First-principles data

[r2SCAN+rVV10] a Si dangling bond (backed by two N and one O) near the interface of Si4O5N2 on Si(001), 4.1 Å into the amorphous Si4O5N2 from interface 1, total charge 0, reaction: Si-F + H2O → Si-OH + HF (remark: one path at one site in one model; an end point may not be fully relaxed; not checked against measurements): energy of the initial state relative to the neutral passivated site alone and H2O in the gas = -0.49 eV, energy of the transition state relative to the neutral passivated site alone and H2O in the gas = 1.24 eV
[ωB97M(2)//PBE0-D3(BJ)] the gas-phase reaction TiBr → Ti + Br (remark: a ground state's spin is unsure): bond dissociation enthalpy at 298 K = 355.4 kJ/mol
[harmonic transition-state theory on optB88-vdW//rev-vdW-DF2] the reaction Al(N(CH3)2)F* → AlF* + N(CH3)2* on Al-terminated γ-TiAl(110) (remark: the same calculation in rev-vdW-DF2 missed its lab check on barriers): log10 of the forward rate constant in s⁻¹ (200 °C) = 4.1, log10 of the forward rate constant in s⁻¹ (300 °C) = 5.7, log10 of the forward rate constant in s⁻¹ (400 °C) = 6.8, log10 of the backward rate constant in s⁻¹ (300 °C, per site at unit coverages) = 9.0
[HISS] an O vacancy near the interface of Al2O3 on GaN(0001), 1.1 Å into the amorphous Al2O3 from interface 2, the N face, (000-1), of GaN against Al2O3, at a site bonded to 3 Al (remark: one site in one model; a nearby site is lower; a lower state of another sort isn't counted; the defect moves or rebonds away from this site; a lower structure may be missing; the same calculation in HSE06 missed its lab check): effective correlation energy U (charge +1) = 0.07 eV
[r2SCAN+rVV10] a free-standing (100) film of 5 cation layers cut from α-PbO2-type (Pbcn) GeO2, indexed on a 4.3 × 5.3 × 4.8 Å cell, bare (remark: not checked against measurements; the k-mesh can miss a band edge): electron affinity (from the bulk band edge, mean of both faces) = 6.50 eV
[RPBE//rev-vdW-DF2] CH3C(CH)(CH3)NH2 adsorbed on Co(0001) (remark: the same calculation in rev-vdW-DF2 missed its lab check): formation energy (against CH4(g), NH3(g) and H2(g)) = 4.42 eV
[ωB97X-D3(BJ)] product-side complex on the gas-phase ligand-exchange pathway from In(CH3)3 + SiCl4 to In(CH3)2Cl + SiCl3CH3, S = 0: In-C distance (bond that the reaction breaks) = 3.99 Å, In-C Mayer bond order (bond that the reaction breaks) = 0.00, Si-Cl distance (bond that the reaction breaks) = 3.88 Å, Si-Cl Mayer bond order (bond that the reaction breaks) = 0.00, In-Cl distance (bond that the reaction forms) = 2.38 Å, In-Cl Mayer bond order (bond that the reaction forms) = 0.85
[transition-state theory on PBEsol] Ir monomer at a close-packed step on Ta(110) (remark: the same calculation in r2SCAN+rVV10 missed its lab check on barriers): rate per path of hopping along the step's foot (25 °C) = 1.9 s⁻¹, rate per path of hopping along the step's foot (100 °C) = 480 s⁻¹, rate per path of hopping along the step's foot (250 °C) = 250000 s⁻¹, rate per path of hopping along the step's foot (400 °C) = 8.2e+06 s⁻¹
[optB88-vdW//r2SCAN+rVV10] a-Si3N4 slab terminated by NH2 (4.3 nm⁻²) and NH (4.3 nm⁻²), reaction [C2H3O2]* + Ru(dmbd)(CO)3 → [C2H3O2]Ru(dmbd)(CO)2* + CO (Ru(dmbd)(CO)3 = tricarbonyl(2,3-dimethylbutadiene)ruthenium) at a full inhibitor layer of acetic acid (bound by AcOH + NH2* → C2H3O2* + NH3; 4.3 per nm²), less one molecule per cell,, surface cell area 1.16 nm² (remark: not checked against measurements; an unconfirmed saddle; its edge-sharing tetrahedra may be unusually reactive; one patch of a glass that a learned potential made; the slab has a lower form): transition-state energy (relative to the separated reactants) = 0.79 eV, activation barrier (from the adsorbed state) = 1.74 eV
[ωB97X-D3(BJ)] gaseous YH2(OH)⁺, doublet, rearranged, cation of: dihydrido(hydroxo)yttrium: Hirshfeld charge on the Y atom = 1.03 e, Hirshfeld spin population on the Y atom = 0.97
[r2SCAN-D4//ωB97X-D3(BJ)] dissociative ionization of gaseous Co(CO)3 by electron impact to give Co(CO)2 + CO⁺ + 2 e⁻ (remark: not checked against measurements; the double hybrid and the other functionals disagree): thermochemical threshold energy at 0 K = 15.58 eV
[rev-vdW-DF2 with spin-orbit coupling] AbA CaC-stacked parallel heterobilayer of MoSe2 atop WSe2, site letters run upward, anions uppercase, layers constrained to equal in-plane lattice constants, doped between two symmetric gate electrodes, Fermi statistics at 300 K, nuclei fixed (remark: not checked against measurements; rough if the carriers fill a light pocket): Fermi level minus the valence band maximum with 3×10¹³ holes per cm² = -105 meV, Fermi level minus the valence band maximum with 1×10¹³ holes per cm² = -51 meV, Fermi level minus the valence band maximum with 0.3×10¹³ holes per cm² = -1 meV, Fermi level minus the conduction band minimum with 0.3×10¹³ electrons per cm² = -54 meV, Fermi level minus the conduction band minimum with 1×10¹³ electrons per cm² = -19 meV, Fermi level minus the conduction band minimum with 3×10¹³ electrons per cm² = 20 meV
[r2SCAN on HSE06 geometries] wurtzite GaN [P63mc], Al on Ga's site next to interstitial N, charge +1, spin 1, about Cs symmetry, nucleus: N with 1 N at 1.26 Å and 2 Ga at 1.96 Å, part of the defect and with the most spin (remark: in a test radical the isotropic part was over 25% off the all-electron value): isotropic ¹⁴N hyperfine coupling a = 24.4 MHz, axial ¹⁴N hyperfine coupling b (A∥ = a + 2b) = 13.0 MHz
[r2SCAN meta-GGA] zinc-blende CdTe, As–H defect pair (As(Te)–H(i)), charge 0, C3v symmetry, local vibrational mode: the 3rd highest of 3, mostly of atoms other than the defect's H, 2-fold degenerate: harmonic wavenumber = 203 cm-1, harmonic wavenumber (64-site cell, one k-point) = 199 cm-1, harmonic wavenumber (D in place of the defect's H) = 201 cm-1
[ωB97M-V//ωB97X-D3(BJ)] gas-phase negative ion formation via e⁻ + TaOF → TaO + F⁻ (remark: not checked against measurements; spin-contaminated): thermochemical threshold energy at 0 K = 2.56 eV
[HISS] fluorine substituting for oxygen in amorphous indium gallium zinc oxide (In:Ga:Zn = 2:1:1), O site with original O–In bond lengths of 2.10, 2.17, 2.19 and 2.38 Å, EF at the CBM, referenced to ½F2 and ½O2 (remark: a learned potential made the glass; not checked against measurements; one site in one model; the ion has left its site, so it's more like an interstitial near a neutral vacancy): formation energy (charge -1) = 0.62 eV
[r2SCAN meta-GGA] amorphous indium gallium zinc oxide with an atomic ratio of In:Ga:Zn = 4:2:3, O atom (bonded to 2 In and 2 Zn; 3.08 Å from the defect) at an O vacancy (charge +2; the missing O was bonded to 1 In, 1 Ga and 1 Zn; nearest metals Zn at 2.1 Å, Ga at 2.4 Å, In at 2.5 Å, In at 3.0 Å and Zn at 3.0 Å) (remark: not checked against measurements; a learned potential made the glass; without the cell's charged background, about 0.2 eV higher per unit of positive charge; with the core hole its sign may differ): initial-state O 1s binding-energy shift (relative to its element's mean in the defect-free film) = 0.71 eV, initial-state O 1s binding-energy shift (relative to the same atom without the defect) = 0.35 eV
[LAK on r2SCAN geometries] amorphous InGaZnO4 of low density (5.53 g/cm³), O atom (bonded to 2 In and 1 Ga at 1.87 to 2.10 Å), defect-free, quenched sample 4 (remark: such values missed their lab check; a learned potential made the glass): quadrupole coupling C_Q of ¹⁷O = 4.91 MHz
[r2SCAN meta-GGA] polar orthorhombic (Pca21) ZrO2 with Ba on 3.12% of the cation sites and compensating vacancies on 1.56% of the O sites, (001) film at +1% biaxial strain, one quasi-random Zr31BaO63 cell, uniform polarization reversal with the polar and spacer layers swapping roles (remark: not checked against measurements): switching barrier = 28.7 meV per formula unit, energy of the reversed state relative to the start, with the dopants left in place = 21.4 meV per formula unit, spontaneous polarization (half the charge switched along c) = 42.4 μC/cm²
[r2SCAN meta-GGA] amorphous In-Ga-Zn oxide (In:Ga:Zn = 3:2:1), O atom (bonded to 1 In and 2 Ga; 3.90 Å from the defect) at interstitial H (charge -1; as H on metal; nearest metals Ga at 1.8 Å, In at 2.0 Å, Zn at 2.4 Å, In at 2.5 Å and Ga at 2.8 Å) (remark: not checked against measurements; a learned potential made the glass; usually not the lowest form at this charge; includes a lasting rearrangement of the glass; without the cell's charged background, about 0.2 eV higher per unit of positive charge; with the core hole its sign may differ): initial-state O 1s binding-energy shift (relative to its element's mean in the defect-free film) = -0.14 eV, initial-state O 1s binding-energy shift (relative to the same atom without the defect) = 0.00 eV
[rev-vdW-DF2] reaction 2 MoOF4(g) + 3 HCHO(g) → Mo(s) + MoO2F2(g) + 3 CO(g) + 6 HF(g) (remark: this method missed its lab check, putting depositions too far uphill): electronic reaction energy = 3.32 eV, reaction free energy with each gas at 1 bar (200 °C) = -0.14 eV, reaction free energy with each gas at 1 bar (300 °C) = -0.83 eV, reaction free energy with each gas at 1 bar (400 °C) = -1.52 eV
[HSE06 hybrid DFT] ordered Hf0.5Zr0.5O2 [P21], interstitial H (H(i)), ordered structure, atoms exchanged with the bulk elements (remark: a lower state may be missing; not checked against measurements): formation energy with Fermi level in mid gap = 0.15 eV, most stable charge with Fermi level in mid gap = 1 e, formation energy with Fermi level at valence band top (charge +1) = -2.72 eV, formation energy with Fermi level at valence band top (charge -1) = 5.33 eV
[transition-state theory on optB88-vdW//r2SCAN+rVV10] W (110), bare, reaction RuO4 → RuO3* + O*, 1.13 nm² periodic slab, gas held at 10 Pa (remark: r2SCAN+rVV10 missed its lab check on sticking probabilities; a higher saddle may lie on the way; a lower, reacted state exists; an upper limit; no saddle was found): log10 of the reaction probability per collision (250 °C) = 0.0
[RPBE ΔSCF on r2SCAN+rVV10 geometries] bare (111)-oriented iridium surface, C atom (bonded to 3 H and C) of intact adsorbed BuSH, adsorbate coverage of 0.98 per nm² (remark: not checked against measurements): core-level C 1s binding-energy shift (relative to C bonded to 3 H and C in gaseous BuSH, after adding the adsorbate-free surface's work function) = -0.97 eV